Relaxed structures from a DFT study of these cases, among others:
- the reaction Al(C2H5)* + F* + C2H6(g) → Al(C2H5)2* + HF(g) at a top Al atom (originally bonded to 6 F) on α-AlF3(01-12) at its sixfold site
- the reaction Al(C2H5)2* + F* → Al vacancy + AlF(C2H5)2(g) at a top Al atom (originally bonded to 6 F) on α-AlF3(01-12) at its sixfold site
- the reaction Al* + 3 F* → Al vacancy + AlF3(g) at a top Al atom (originally bonded to 6 F) on α-AlF3(01-12) at its sixfold site
- the reaction Al* + 3 F* + 2 C2H6(g) → Al vacancy + AlF(C2H5)2(g) + 2 HF(g) at a top Al atom (originally bonded to 6 F) on α-AlF3(01-12) at its sixfold site
- the vacancy left by removing a top Al atom (originally bonded to 6 F) and 3 F on α-AlF3(01-12) at its sixfold site
- the etch reaction AlF3(s) + 2 C2H6(g) → AlF(C2H5)2(g) + 2 HF(g) of bulk AlF3 (R-3c)
- gaseous AlF(C2H5)2
- the reaction Al(C2H5)* + F* + Zn(C2H5)2(g) → Al(C2H5)2* + ZnF(C2H5)(g) at a top Al atom (originally bonded to 6 F) on α-AlF3(01-12) at its sixfold site

They can include metastable forms and reference structures, such as a clean host or a free molecule. Learned potentials proposed many of the starting structures, and made any amorphous part.

A slab (Al48C4F142H10), relaxed in r2SCAN+rVV10 with the first 56 atoms held:
204
Lattice="13.872 0 0 0.5614 13.8607 0 0 0 30" pbc="T T F"
F 6.68 0.451 6
F 13.616 0.451 6.001
F 3.353 3.916 6
F 10.285 3.914 6.001
F 6.958 7.379 6.001
F 13.898 7.383 6
F 3.633 10.847 6
F 10.57 10.849 6
F 1.965 0.369 7.363
F 8.901 0.369 7.363
F 3.991 1.794 7.396
F 10.927 1.794 7.397
F 5.574 3.834 7.363
F 12.509 3.834 7.362
F 0.663 5.26 7.395
F 7.6 5.259 7.396
F 2.246 7.3 7.363
F 9.181 7.299 7.362
F 4.272 8.725 7.396
F 11.207 8.725 7.395
F 5.854 10.765 7.363
F 12.791 10.765 7.363
F 0.944 12.19 7.396
F 7.88 12.19 7.396
Al 0.153 0.141 7.579
Al 7.089 0.141 7.579
Al 3.762 3.606 7.579
Al 10.697 3.606 7.58
Al 0.434 7.072 7.579
Al 7.37 7.071 7.579
Al 4.042 10.536 7.579
Al 10.978 10.537 7.579
Al 3.605 0.18 7.966
Al 10.541 0.18 7.967
Al 0.277 3.646 7.966
Al 7.214 3.645 7.967
Al 3.886 7.111 7.966
Al 10.822 7.111 7.965
Al 0.559 10.576 7.966
Al 7.494 10.576 7.966
F 6.93 1.913 8.076
F 13.866 1.913 8.076
F 2.002 3.298 8.083
F 8.938 3.297 8.086
F 3.603 5.378 8.076
F 10.539 5.378 8.075
F 5.611 6.763 8.085
F 12.546 6.763 8.082
F 7.211 8.843 8.075
F 14.147 8.843 8.077
F 2.283 10.227 8.084
F 9.219 10.228 8.083
F 3.883 12.308 8.076
F 10.819 12.308 8.077
F 5.891 13.693 8.084
F 12.827 13.693 8.084
F 4.144 3.343 9.421
F 11.069 3.366 9.436
F 0.807 6.801 9.424
F 7.747 6.807 9.427
F 4.428 10.27 9.419
F 11.341 10.251 9.432
F 1.117 13.724 9.407
F 8.013 13.745 9.432
F 3.308 0.613 9.616
F 10.225 0.588 9.614
F 6.91 4.074 9.617
F 13.832 4.078 9.61
F 3.57 7.537 9.615
F 10.518 7.503 9.632
F 7.187 11.002 9.615
F 14.111 11.001 9.61
F 12.408 0.593 10.807
F 2.414 10.995 10.846
F 11.502 12.385 10.837
F 5.467 0.613 10.924
F 0.685 2.016 10.859
F 7.6 2.025 10.903
F 2.13 4.073 10.854
F 9.07 4.076 10.926
F 4.273 5.49 10.882
F 5.732 7.538 10.886
F 12.665 7.513 10.896
F 0.946 8.939 10.868
F 7.877 8.95 10.872
F 9.347 10.988 10.92
F 4.557 12.421 10.882
F 11.199 5.465 10.993
Al 0.266 0.276 11.112
Al 3.875 3.751 11.134
Al 0.549 7.203 11.139
Al 7.484 7.217 11.142
Al 4.158 10.679 11.13
Al 7.223 0.278 11.164
Al 10.82 3.712 11.175
Al 11.107 10.678 11.159
Al 0.421 3.74 11.335
Al 7.347 3.755 11.35
Al 0.703 10.673 11.334
Al 7.626 10.679 11.349
Al 10.704 0.25 11.362
Al 3.744 0.29 11.35
Al 4.018 7.217 11.352
Al 10.955 7.212 11.384
F 10.424 2.023 11.581
F 3.488 2.055 11.615
F 5.589 3.437 11.612
F 12.549 3.398 11.603
F 7.093 5.523 11.613
F 14.042 5.503 11.616
F 2.265 6.89 11.616
F 9.198 6.903 11.635
F 3.767 8.98 11.612
F 10.717 8.978 11.643
F 12.828 10.336 11.607
F 5.869 10.355 11.608
F 7.368 12.438 11.614
F 14.331 12.434 11.605
F 2.549 13.824 11.605
F 9.486 13.794 11.597
F 13.804 0.756 12.838
F 6.982 0.748 12.928
F 3.542 4.222 12.871
F 7.18 7.691 12.885
F 14.105 7.673 12.877
F 3.841 11.148 12.867
F 10.827 11.168 12.918
F 0.842 3.472 13.049
F 10.535 4.034 12.967
F 1.159 10.379 13.034
F 11.64 13.851 13.007
F 4.136 0.03 13.07
F 7.714 3.51 13.072
F 4.401 6.936 13.074
F 11.334 6.97 13.123
F 7.979 10.36 13.067
F 12.999 11.011 14.235
F 2.112 0.68 14.318
F 12.672 4.104 14.297
F 1.264 12.547 14.339
F 7.959 12.517 14.277
F 4.239 2.18 14.442
F 5.68 4.179 14.392
F 0.919 5.619 14.419
F 7.847 5.638 14.425
F 2.38 7.57 14.425
F 4.493 9.076 14.38
Al 0.389 0.42 14.458
Al 3.945 3.915 14.521
Al 0.639 7.358 14.526
Al 7.582 7.374 14.535
F 9.332 7.563 14.469
F 11.476 9.101 14.54
Al 4.222 10.816 14.519
F 5.961 10.99 14.486
H 9.844 13.578 14.481
Al 7.219 0.403 14.624
Al 10.952 3.859 14.648
Al 11.27 10.846 14.572
Al 0.83 10.808 14.844
Al 3.816 0.421 14.894
H 9.16 1.488 14.921
Al 0.525 3.864 14.874
Al 7.43 3.903 14.884
Al 4.144 7.346 14.91
Al 7.755 10.806 14.884
Al 11.094 7.333 14.969
F 9.571 10.627 15.035
F 12.703 0.048 15.149
F 5.577 0.105 15.137
F 0.252 2.057 15.086
F 7.025 2.128 15.059
F 2.325 3.59 15.115
F 9.239 3.578 15.08
F 3.821 5.554 15.148
F 12.897 7.039 15.136
F 5.949 7.063 15.103
F 0.518 9.011 15.115
F 2.612 10.493 15.125
F 4.08 12.472 15.098
F 11.326 2.257 15.231
F 10.82 5.513 15.193
F 7.487 9.013 15.164
C 9.166 0.463 15.263
F 11.4 12.245 15.606
Al 11.09 0.341 15.869
F 14.327 11.273 16.402
F 3.453 0.812 16.472
F 14.024 4.249 16.452
F 7.169 4.273 16.488
F 3.869 7.78 16.493
F 7.537 11.262 16.477
C 8.415 0.128 16.589
F 10.785 7.707 16.56
H 7.891 13.751 16.575
H 9.385 13.091 17.05
H 8.509 0.968 17.274
C 11.448 0.549 17.761
H 12.386 1.116 17.836
H 12.909 12.447 18.125
H 10.704 1.198 18.237
H 11.213 12.532 18.569
C 12.147 13.1 18.555
H 12.422 13.286 19.596

A slab (Al48C4F142H10), relaxed in r2SCAN+rVV10 with the first 56 atoms held:
204
Lattice="13.872 0 0 0.5614 13.8607 0 0 0 30" pbc="T T F"
F 6.68 0.451 6
F 13.616 0.451 6.001
F 3.353 3.916 6
F 10.285 3.914 6.001
F 6.958 7.379 6.001
F 13.898 7.383 6
F 3.633 10.847 6
F 10.57 10.849 6
F 1.965 0.369 7.363
F 8.901 0.369 7.363
F 3.991 1.794 7.396
F 10.927 1.794 7.397
F 5.574 3.834 7.363
F 12.509 3.834 7.362
F 0.663 5.26 7.395
F 7.6 5.259 7.396
F 2.246 7.3 7.363
F 9.181 7.299 7.362
F 4.272 8.725 7.396
F 11.207 8.725 7.395
F 5.854 10.765 7.363
F 12.791 10.765 7.363
F 0.944 12.19 7.396
F 7.88 12.19 7.396
Al 0.153 0.141 7.579
Al 7.089 0.141 7.579
Al 3.762 3.606 7.579
Al 10.697 3.606 7.58
Al 0.434 7.072 7.579
Al 7.37 7.071 7.579
Al 4.042 10.536 7.579
Al 10.978 10.537 7.579
Al 3.605 0.18 7.966
Al 10.541 0.18 7.967
Al 0.277 3.646 7.966
Al 7.214 3.645 7.967
Al 3.886 7.111 7.966
Al 10.822 7.111 7.965
Al 0.559 10.576 7.966
Al 7.494 10.576 7.966
F 6.93 1.913 8.076
F 13.866 1.913 8.076
F 2.002 3.298 8.083
F 8.938 3.297 8.086
F 3.603 5.378 8.076
F 10.539 5.378 8.075
F 5.611 6.763 8.085
F 12.546 6.763 8.082
F 7.211 8.843 8.075
F 14.147 8.843 8.077
F 2.283 10.227 8.084
F 9.219 10.228 8.083
F 3.883 12.308 8.076
F 10.819 12.308 8.077
F 5.891 13.693 8.084
F 12.827 13.693 8.084
F 4.145 3.343 9.421
F 11.069 3.366 9.436
F 0.807 6.8 9.424
F 7.747 6.808 9.428
F 4.428 10.269 9.418
F 11.341 10.251 9.433
F 1.117 13.723 9.406
F 8.011 13.746 9.432
F 3.309 0.614 9.616
F 10.225 0.587 9.613
F 6.909 4.075 9.617
F 13.832 4.078 9.61
F 3.572 7.536 9.616
F 10.518 7.502 9.632
F 7.187 11.004 9.614
F 14.11 11 9.61
F 12.408 0.591 10.807
F 2.413 10.994 10.845
F 11.502 12.383 10.838
F 5.468 0.614 10.928
F 0.685 2.015 10.857
F 7.6 2.026 10.902
F 2.13 4.072 10.852
F 9.07 4.077 10.926
F 4.274 5.49 10.883
F 5.733 7.539 10.889
F 12.665 7.511 10.898
F 0.946 8.938 10.868
F 7.877 8.951 10.872
F 9.348 10.989 10.92
F 4.558 12.421 10.88
F 11.199 5.465 10.997
Al 0.265 0.275 11.111
Al 3.875 3.751 11.134
Al 0.549 7.202 11.139
Al 7.485 7.218 11.143
Al 4.158 10.679 11.129
Al 7.224 0.279 11.164
Al 10.82 3.711 11.175
Al 11.107 10.677 11.161
Al 3.744 0.29 11.35
Al 0.421 3.738 11.335
Al 7.347 3.756 11.349
Al 0.702 10.672 11.335
Al 7.626 10.681 11.347
Al 10.704 0.249 11.361
Al 4.019 7.217 11.354
Al 10.955 7.212 11.385
F 10.424 2.022 11.58
F 3.488 2.055 11.616
F 5.589 3.438 11.612
F 12.549 3.397 11.602
F 7.093 5.524 11.614
F 14.043 5.502 11.616
F 2.267 6.889 11.616
F 9.198 6.904 11.635
F 3.768 8.98 11.613
F 10.716 8.978 11.643
F 12.827 10.335 11.608
F 5.869 10.356 11.607
F 7.368 12.439 11.616
F 14.331 12.433 11.605
F 2.55 13.824 11.603
F 9.486 13.792 11.594
F 13.805 0.755 12.836
F 6.991 0.753 12.932
F 3.539 4.224 12.87
F 7.186 7.695 12.887
F 14.108 7.671 12.876
F 3.837 11.148 12.865
F 10.826 11.163 12.924
F 0.842 3.466 13.048
F 10.535 4.031 12.968
F 1.156 10.38 13.035
F 11.634 13.847 13.005
F 4.137 0.027 13.068
F 7.715 3.508 13.071
F 4.405 6.939 13.077
F 11.328 6.974 13.127
F 7.985 10.362 13.064
F 12.996 11.009 14.24
F 2.11 0.677 14.315
F 12.674 4.103 14.293
F 1.263 12.545 14.344
F 7.974 12.523 14.273
F 4.24 2.179 14.436
F 5.68 4.175 14.383
F 0.927 5.614 14.415
F 7.848 5.641 14.412
F 2.384 7.569 14.425
F 4.5 9.079 14.389
Al 0.387 0.417 14.457
Al 3.945 3.914 14.519
Al 0.645 7.353 14.523
Al 7.583 7.377 14.538
F 9.333 7.565 14.497
Al 4.224 10.818 14.515
F 5.962 11 14.459
H 9.855 13.595 14.49
Al 7.226 0.407 14.628
Al 10.953 3.856 14.648
F 11.473 9.098 14.557
Al 11.268 10.843 14.579
Al 0.829 10.804 14.848
Al 3.817 0.421 14.89
Al 0.526 3.861 14.872
Al 7.43 3.909 14.88
Al 4.147 7.346 14.915
Al 7.75 10.812 14.874
H 9.169 1.495 14.968
Al 11.101 7.326 14.977
F 9.566 10.629 15.043
F 12.692 0.042 15.13
F 5.581 0.107 15.132
F 0.25 2.052 15.089
F 7.033 2.13 15.066
F 2.325 3.585 15.115
F 9.236 3.583 15.083
F 3.825 5.552 15.149
F 12.903 7.03 15.127
F 5.952 7.063 15.108
F 0.52 9.005 15.112
F 2.614 10.492 15.121
F 4.084 12.472 15.1
F 11.323 2.261 15.239
F 10.822 5.509 15.191
F 7.481 9.02 15.16
C 9.178 0.463 15.29
F 11.399 12.234 15.625
Al 11.1 0.327 15.897
F 14.024 4.247 16.449
F 0.46 11.258 16.409
F 3.455 0.816 16.467
F 7.155 4.294 16.478
F 3.864 7.777 16.497
F 7.508 11.277 16.462
C 8.407 0.107 16.598
F 10.821 7.678 16.577
H 7.887 13.716 16.564
H 9.378 13.071 17.061
H 8.479 0.943 17.289
H 12.551 1.137 17.665
C 11.609 0.574 17.751
H 12.474 13.464 18.16
H 10.309 2.24 18.353
C 10.708 1.304 18.755
H 9.859 0.69 19.059
H 11.252 1.562 19.666

A slab (Al48C4F142H10), relaxed in r2SCAN+rVV10 with the first 56 atoms held:
204
Lattice="13.872 0 0 0.5614 13.8607 0 0 0 30" pbc="T T F"
F 6.68 0.451 6
F 13.616 0.451 6.001
F 3.353 3.916 6
F 10.285 3.914 6.001
F 6.958 7.379 6.001
F 13.898 7.383 6
F 3.633 10.847 6
F 10.57 10.849 6
F 1.965 0.369 7.363
F 8.901 0.369 7.363
F 3.991 1.794 7.396
F 10.927 1.794 7.397
F 5.574 3.834 7.363
F 12.509 3.834 7.362
F 0.663 5.26 7.395
F 7.6 5.259 7.396
F 2.246 7.3 7.363
F 9.181 7.299 7.362
F 4.272 8.725 7.396
F 11.207 8.725 7.395
F 5.854 10.765 7.363
F 12.791 10.765 7.363
F 0.944 12.19 7.396
F 7.88 12.19 7.396
Al 0.153 0.141 7.579
Al 7.089 0.141 7.579
Al 3.762 3.606 7.579
Al 10.697 3.606 7.58
Al 0.434 7.072 7.579
Al 7.37 7.071 7.579
Al 4.042 10.536 7.579
Al 10.978 10.537 7.579
Al 3.605 0.18 7.966
Al 10.541 0.18 7.967
Al 0.277 3.646 7.966
Al 7.214 3.645 7.967
Al 3.886 7.111 7.966
Al 10.822 7.111 7.965
Al 0.559 10.576 7.966
Al 7.494 10.576 7.966
F 6.93 1.913 8.076
F 13.866 1.913 8.076
F 2.002 3.298 8.083
F 8.938 3.297 8.086
F 3.603 5.378 8.076
F 10.539 5.378 8.075
F 5.611 6.763 8.085
F 12.546 6.763 8.082
F 7.211 8.843 8.075
F 14.147 8.843 8.077
F 2.283 10.227 8.084
F 9.219 10.228 8.083
F 3.883 12.308 8.076
F 10.819 12.308 8.077
F 5.891 13.693 8.084
F 12.827 13.693 8.084
F 4.139 3.338 9.416
F 11.06 3.364 9.444
F 0.808 6.798 9.42
F 7.745 6.807 9.422
F 11.361 10.248 9.411
F 4.424 10.275 9.425
F 1.108 13.733 9.43
F 8.007 13.742 9.431
F 3.325 0.599 9.628
F 10.252 0.592 9.619
F 6.908 4.081 9.611
F 13.828 4.067 9.609
F 3.565 7.539 9.614
F 10.507 7.507 9.624
F 7.174 11.012 9.609
F 14.119 11.002 9.613
F 2.122 4.065 10.846
F 11.525 12.392 10.842
F 12.417 0.603 10.861
F 0.68 2.005 10.898
F 7.599 2.022 10.881
F 9.066 4.082 10.94
F 4.263 5.488 10.88
F 5.726 7.54 10.869
F 12.661 7.509 10.885
F 0.948 8.939 10.857
F 7.877 8.953 10.851
F 2.418 10.994 10.871
F 9.35 10.987 10.86
F 4.565 12.42 10.904
F 5.477 0.605 10.983
F 11.193 5.464 10.959
Al 3.868 3.746 11.127
Al 0.546 7.204 11.132
Al 7.477 7.221 11.135
Al 4.166 10.677 11.141
Al 11.108 10.676 11.118
Al 0.27 0.268 11.154
Al 7.243 0.276 11.163
Al 10.815 3.719 11.191
Al 0.413 3.739 11.33
Al 7.339 3.757 11.338
Al 0.703 10.667 11.341
Al 7.636 10.68 11.333
Al 3.746 0.285 11.378
Al 10.712 0.258 11.385
Al 4.017 7.217 11.351
Al 10.947 7.202 11.367
F 3.485 2.049 11.619
F 10.414 2.032 11.596
F 5.579 3.432 11.589
F 12.547 3.399 11.604
F 7.08 5.528 11.603
F 14.041 5.504 11.609
F 2.264 6.893 11.615
F 9.187 6.906 11.627
F 3.772 8.98 11.621
F 10.715 8.973 11.612
F 12.824 10.333 11.605
F 5.881 10.353 11.609
F 7.386 12.437 11.622
F 14.329 12.425 11.619
F 2.553 13.82 11.634
F 9.507 13.777 11.574
F 10.795 11.161 12.846
F 7.081 0.744 12.936
F 13.82 0.709 12.921
F 3.531 4.207 12.862
F 7.163 7.731 12.868
F 14.101 7.694 12.86
F 3.863 11.149 12.883
F 11.074 0.04 13.048
F 0.83 3.459 13.04
F 7.677 3.484 13.045
F 10.577 4.071 12.987
F 1.13 10.365 13.048
F 8.021 10.369 13.045
F 4.098 0.026 13.119
F 4.421 6.94 13.07
F 11.309 6.905 13.096
F 5.663 4.097 14.339
F 12.681 4.155 14.335
F 0.962 5.625 14.322
F 7.726 5.666 14.337
F 11.507 9.038 14.293
F 12.977 10.965 14.333
F 8.173 12.517 14.29
F 2.401 7.581 14.374
F 4.539 9.084 14.414
F 6.021 11.029 14.434
F 1.197 12.514 14.355
F 4.235 2.141 14.459
Al 3.936 3.883 14.509
Al 0.662 7.351 14.496
Al 7.552 7.392 14.517
F 9.309 7.539 14.489
Al 4.276 10.818 14.527
Al 11.236 10.753 14.456
Al 0.336 0.379 14.575
Al 7.376 0.383 14.609
F 2.085 0.603 14.574
Al 10.921 3.966 14.716
Al 0.539 3.892 14.831
Al 7.397 3.915 14.85
Al 4.141 7.338 14.909
Al 11.111 7.366 14.923
Al 0.849 10.778 14.874
Al 7.806 10.809 14.866
Al 3.896 0.393 14.963
H 11.599 1.753 14.955
F 9.155 3.808 14.995
F 9.6 10.447 15.022
F 5.724 0.091 15.114
F 9.078 0.417 15.119
F 0.18 2.075 15.084
F 7.24 2.079 15.092
F 2.32 3.544 15.076
F 3.834 5.528 15.126
F 12.92 7.029 15.091
F 5.932 7.088 15.136
F 0.552 8.986 15.133
F 7.463 9.03 15.148
F 2.644 10.506 15.103
F 11.189 12.303 15.24
F 4.166 12.452 15.167
F 10.837 5.614 15.277
F 13.244 13.836 15.406
C 11.149 2.311 15.794
Al 10.825 0.097 15.894
H 10.094 2.101 15.952
F 7.059 4.296 16.44
F 0.328 4.386 16.414
F 0.52 11.224 16.448
F 7.601 11.313 16.443
F 3.803 7.755 16.484
F 10.886 7.93 16.474
F 3.681 0.792 16.562
H 12.741 3.195 17.029
C 11.942 2.465 17.104
H 12.382 1.539 17.477
H 10.147 12.927 17.744
C 11.039 13.569 17.757
H 11.25 2.813 17.871
H 12.492 11.936 17.979
H 10.179 0.602 18.314
C 12.165 12.836 18.503
H 13.053 13.462 18.619
H 11.851 12.536 19.505

A slab (Al48C4F142H10), relaxed in r2SCAN+rVV10 with the first 56 atoms held:
204
Lattice="13.872 0 0 0.5614 13.8607 0 0 0 30" pbc="T T F"
F 6.68 0.451 6
F 13.616 0.451 6.001
F 3.353 3.916 6
F 10.285 3.914 6.001
F 6.958 7.379 6.001
F 13.898 7.383 6
F 3.633 10.847 6
F 10.57 10.849 6
F 1.965 0.369 7.363
F 8.901 0.369 7.363
F 3.991 1.794 7.396
F 10.927 1.794 7.397
F 5.574 3.834 7.363
F 12.509 3.834 7.362
F 0.663 5.26 7.395
F 7.6 5.259 7.396
F 2.246 7.3 7.363
F 9.181 7.299 7.362
F 4.272 8.725 7.396
F 11.207 8.725 7.395
F 5.854 10.765 7.363
F 12.791 10.765 7.363
F 0.944 12.19 7.396
F 7.88 12.19 7.396
Al 0.153 0.141 7.579
Al 7.089 0.141 7.579
Al 3.762 3.606 7.579
Al 10.697 3.606 7.58
Al 0.434 7.072 7.579
Al 7.37 7.071 7.579
Al 4.042 10.536 7.579
Al 10.978 10.537 7.579
Al 3.605 0.18 7.966
Al 10.541 0.18 7.967
Al 0.277 3.646 7.966
Al 7.214 3.645 7.967
Al 3.886 7.111 7.966
Al 10.822 7.111 7.965
Al 0.559 10.576 7.966
Al 7.494 10.576 7.966
F 6.93 1.913 8.076
F 13.866 1.913 8.076
F 2.002 3.298 8.083
F 8.938 3.297 8.086
F 3.603 5.378 8.076
F 10.539 5.378 8.075
F 5.611 6.763 8.085
F 12.546 6.763 8.082
F 7.211 8.843 8.075
F 14.147 8.843 8.077
F 2.283 10.227 8.084
F 9.219 10.228 8.083
F 3.883 12.308 8.076
F 10.819 12.308 8.077
F 5.891 13.693 8.084
F 12.827 13.693 8.084
F 4.146 3.35 9.429
F 11.072 3.362 9.438
F 0.812 6.794 9.417
F 7.74 6.804 9.431
F 11.334 10.238 9.427
F 4.429 10.276 9.422
F 1.116 13.747 9.437
F 8.004 13.745 9.433
F 3.321 0.613 9.626
F 10.243 0.59 9.619
F 6.866 4.116 9.585
F 13.847 4.064 9.617
F 3.577 7.538 9.618
F 10.505 7.499 9.628
F 7.182 10.994 9.617
F 14.102 11.016 9.596
F 12.421 0.608 10.83
F 7.596 2.033 10.849
F 0.948 8.936 10.827
F 2.415 11 10.827
F 11.493 12.37 10.803
F 0.686 2.018 10.926
F 2.144 4.087 10.885
F 9.063 4.071 10.876
F 4.278 5.498 10.901
F 5.732 7.536 10.908
F 12.66 7.51 10.879
F 7.86 8.94 10.896
F 9.338 10.977 10.911
F 4.56 12.431 10.9
F 5.471 0.619 10.953
F 11.19 5.46 10.976
Al 3.881 3.756 11.143
Al 0.543 7.209 11.127
Al 7.485 7.213 11.145
Al 4.155 10.692 11.134
Al 0.259 0.275 11.175
Al 7.234 0.28 11.17
Al 10.82 3.703 11.182
Al 11.102 10.676 11.158
Al 0.419 3.748 11.349
Al 7.345 3.756 11.252
Al 0.696 10.671 11.296
Al 10.72 0.233 11.391
Al 3.744 0.297 11.374
Al 4.011 7.231 11.359
Al 10.954 7.205 11.374
Al 7.623 10.684 11.352
F 10.428 2.022 11.603
F 3.497 2.068 11.633
F 5.609 3.436 11.602
F 12.545 3.416 11.621
F 7.098 5.507 11.607
F 14.039 5.516 11.605
F 2.263 6.901 11.621
F 9.193 6.892 11.632
F 3.764 8.993 11.618
F 10.711 8.965 11.633
F 12.829 10.315 11.575
F 5.862 10.363 11.61
F 7.367 12.444 11.616
F 14.332 12.419 11.601
F 2.557 13.834 11.64
F 9.489 13.803 11.592
F 13.817 0.705 12.94
F 7.007 0.819 12.928
F 3.655 4.237 12.907
F 7.171 7.604 12.92
F 14.092 7.693 12.863
F 10.815 11.136 12.915
F 3.825 11.167 12.878
F 0.88 3.526 13.046
F 7.716 3.52 12.989
F 10.463 4.086 12.961
F 1.183 10.325 12.977
F 11.717 13.742 12.977
F 4.131 0.044 13.109
F 11.33 6.941 13.111
F 4.393 6.977 13.093
F 7.977 10.332 13.056
F 12.986 11.044 14.097
F 12.687 4.27 14.205
F 1.242 12.53 14.198
F 8.011 12.518 14.196
F 4.277 2.203 14.421
F 0.96 5.665 14.415
F 9.295 7.479 14.442
F 2.364 7.635 14.42
F 4.462 9.118 14.443
F 5.968 11 14.421
F 2.141 0.65 14.517
Al 0.625 7.387 14.514
F 11.472 9.057 14.461
Al 4.227 10.863 14.531
Al 0.403 0.418 14.604
Al 7.343 0.383 14.595
Al 3.931 3.913 14.576
Al 10.983 3.892 14.626
Al 7.556 7.404 14.584
Al 11.277 10.792 14.573
Al 7.509 3.808 14.677
F 5.742 4.155 14.748
F 7.729 5.596 14.747
Al 0.813 10.838 14.703
Al 0.483 3.904 14.847
Al 3.907 0.438 14.949
Al 11.09 7.322 14.948
Al 4.102 7.386 14.923
Al 7.773 10.858 14.857
F 0.199 2.126 15.003
F 9.572 10.644 15.008
F 5.697 0.146 15.142
F 8.916 0.489 15.066
F 2.317 3.6 15.132
F 3.827 5.575 15.133
F 5.914 7.128 15.142
F 12.897 7.056 15.143
F 0.492 9.062 15.081
F 2.581 10.576 15.117
F 7.108 2.185 15.153
F 11.327 2.379 15.158
F 9.169 3.678 15.161
F 10.805 5.534 15.21
F 7.512 9.039 15.178
F 4.155 12.495 15.176
F 13.942 13.771 15.973
F 11.648 11.604 16.052
F 14.201 11.338 16.267
F 14.002 4.315 16.421
F 7.495 11.333 16.428
F 3.674 0.907 16.529
F 10.745 7.748 16.519
F 3.812 7.755 16.52
H 10.587 0.614 16.59
Al 12.822 12.623 17.206
C 11.057 0.267 17.511
H 12.516 1.897 17.568
H 10.801 13.757 18.145
C 11.749 1.451 18.205
H 11.046 2.253 18.459
H 13.52 10.645 18.654
C 13.409 11.719 18.841
H 12.238 1.159 19.14
H 0.555 12.059 19.081
H 11.495 11.54 19.878
C 12.494 11.948 20.051
H 12.366 13.01 20.27
H 12.882 11.474 20.957
